DFT results

cubic boron nitride(110) surface, 12.7 Å film by PBEsol -> ionization energy 6.72 eV